Computed values

NiRu2Sc3 in P4/mmm, (110)-oriented surface, slab thickness = 4.5 Å | HSE06 | D(E) averaged from about 0.2 eV below to about 0.2 eV above EF 0.386 states/eV per atom
CrIr2 in P-62m, neutral Ir vacancy (12-fold site), 27-atom cell, Cr-rich | optPBE-vdW (remark: doubtful: it includes the strain energy of another functional's geometry) | formation energy E_f 1.49 eV
MgCd7Se4Te4 in P3m1, far pair | HSE06 | lattice parameter a 8.965 angstrom | c 14.62 angstrom | shortest Mg–Mg distance 6.184 angstrom
AlCuIrNb in F-43m | PET-OMat-S+D3(BJ) (machine-learned potential) | isotropic shear modulus μ (Hill approximation) 38.74 GPa | Young's modulus E in the Hill approximation 109.6 GPa | c11 227.4 GPa | c12 208.0 GPa | c44 87.97 GPa | Hill-averaged Poisson ratio 0.415
FeCoPd2P2 in P-4m2, Cl substituting for P, 1 in 8 | r²SCAN | lattice parameter a 3.615 angstrom | c 5.825 angstrom | avg. dopant–NN distance (5 neighbors) 2.255 angstrom | ΔV_atom/V_atom 1.347 %
HgCu2SiSeTe3 in Cm, Zn_Hg, substitution level 1/4 | SevenNet-0 (machine-learned potential) | ΔE_sub -0.62 eV
VLaOSe2 in C2/m, Sn_V (12-fold site), substitution level 1/6 | r²SCAN (remark: doubtful) | D(E) averaged from about 0.4 eV below to about 0.4 eV above EF 0.271 states/eV per atom
AuPdPt2Mg4 in R-3m, Ga_Pt, substitution level 1/8 | rev-vdW-DF2 | D(E) averaged from about 0.4 eV below to about 0.4 eV above EF 0.329 states/eV per atom
Cu5PtCo in Cm | BLYP | D(E) averaged from about 0.4 eV below to about 0.4 eV above EF 0.533 states/eV per atom | electron spin polarization in an energy window around EF -36.87 % | maximum spin magnetic moment on a single atom 1.512 μ_B
NbNiB in P-62m, Fe substituting for Ni, 1 in 9 | HSE06 | D(E) averaged from about 0.4 eV below to about 0.4 eV above EF 0.298 states/eV per atom | electron spin polarization in an energy window around EF -2.17 % | total spin moment ms of the cell 2.026 μ_B | maximum spin magnetic moment on a single atom 2.494 μ_B
Al2CuCo3 in P3m1, (11-20)-oriented surface, slab thickness = 7.8 Å | GGA-PBEsol | WF 4.31 eV
PtAu2Zn in P4/mmm | GGA-PBEsol | D(E) averaged from about 0.4 eV below to about 0.4 eV above EF 0.190 states/eV per atom
In3AsS3 in Cm | PET-OMat-S (machine-learned potential) | cell volume per atom 29.4 Å^3/atom
Sc2NO in C2/c, (001)-oriented surface, slab thickness = 4.4 Å | r²SCAN | WF 2.37 eV
Ac2ZnMnO6 in C2/m, neutral O vacancy (site 1 of 2), 30-atom cell, from the pure elements | GGA-PBEsol | formation energy E_f 4.32 eV
Al6ScZrHf2 in C2 | GGA-PBEsol | cell volume per atom 18.1 Å^3/atom
In2S in R-3m, V_In^× (3-fold site), 24-atom supercell | LDA | D(E) averaged from about 0.4 eV below to about 0.4 eV above EF 0.328 states/eV per atom
ZnNi5Sc4 in P4/mmm | PET-OMat-S (machine-learned potential) | ΔEf -0.45 eV atom⁻¹
AlB2-type CrB2 in P6/mmm, (10-11) surface, 9.6 Å film | HSE06 (remark: doubtful: the run may have ended in a false, metastable or unconverged electronic or spin state) | WF 4.93 eV; vs expt.: CrB2 (P6/mmm): work function 3.2 eV (298 K)
Rh3BaGe2 in P6/mmm, Y_Ba, substitution level 1/6 | vdW-DF3-opt1 | D(E) averaged from about 0.4 eV below to about 0.4 eV above EF 0.364 states/eV per atom
ZnSr2PAs in Cmc21, (110)-oriented surface, slab thickness = 16.3 Å | r²SCAN | surface formation energy 0.95 J/m^2
Ta4CN in C2/m, (010)-oriented surface, slab thickness = 7.7 Å | HISS | D(E) averaged from about 0.2 eV below to about 0.2 eV above EF 0.434 states/eV per atom
WTi in Cmme, (110)-oriented surface, slab thickness = 7.7 Å | r²SCAN | WF 3.87 eV
Sn4Co in I41/acd | r²SCAN | lattice parameter a 6.157 angstrom | c 23.73 angstrom | density 7.882 g/cc | avg. NN distance rNN 2.663 angstrom | separation of the closest pair of atoms 2.663 angstrom
Al6Cu2RuW in Amm2, (010)-oriented surface, slab thickness = 4.3 Å | HISS+SOC | calculated E_gap 0.00 eV
BaZn2AlGe in I4mm | OFR2 (remark: doubtful: it includes the strain energy of another functional's geometry) | ΔEf -0.37 eV atom⁻¹
V6Ni3Pt in Amm2 | PET-OMat-S (machine-learned potential) | K0 195 GPa
ScAuIn in P63/mmc | GGA-PBEsol | cell volume per atom 19.7 Å^3/atom
Ni9W4 in R-3m, (10-11)-oriented surface, slab thickness = 3.9 Å | HSE06 (remark: doubtful: it includes the strain energy of another functional's geometry) | surface formation energy 2.56 J/m^2
MgMnTeO6 in P312, neutral Te interstitial, 27-atom cell, from the pure elements | r²SCAN+rVV10 (remark: not the ground state) | formation energy E_f 5.96 eV
ZrS2I2 in P-1, sheet, 1 layer | HSE06+D3 | cleavage energy Ecl 0.15 J/m^2
rock-salt TiC in Fm-3m, Gd_Ti, substitution level 1/16 | GGA-PBEsol | lattice parameter a 4.342 angstrom | avg. dopant–NN distance (6 neighbors) 2.272 angstrom | ΔV_atom/V_atom 3.434 %